Formula & Space group & System & lab value & Functional & Result \\
\hline
In$_{2}$YAlN$_{4}$ & P3m1 & - & - & DFT-PBE & cell length a 3.527 Å; c-axis length 11.30 Å; calculated density 5.476 g/cm^3; mean NN distance 2.084 Å; smallest first-neighbour distance of indium 2.161 Å; distance from indium to the furthest atom in its first coordination sphere 2.216 Å \\
LuGa$_{2}$AlO$_{6}$ & Cm & -1.5% biaxial strain in the (001) plane & - & DFT-PBE & cell length a 12.53 Å; lattice parameter b 3.111 Å; c-axis length 6.010 Å; calculated density 6.357 g/cm^3; mean NN distance 1.865 Å; smallest first-neighbour distance of oxygen 1.769 Å \\
51R-silicon carbide & - & +4.5% biaxial strain in the (0001) plane & unstrained SiC (51R, R3m): a = 3.073, c = 128.17 Å, density = 3.218 g/cm³ (300 K) & DFT-PBE & cell length a 3.234 Å; c-axis length 128.1 Å; calculated density 2.927 g/cm^3; mean NN distance 1.905 Å; smallest first-neighbour distance of silicon 1.902 Å; distance from silicon to the furthest atom in its first coordination sphere 1.965 Å \\
Sr$_{4}$VTaO$_{8}$ & Cmmm & - & - & PBE+U & cell length a 5.684 Å; lattice parameter b 12.70 Å; c-axis length 5.647 Å \\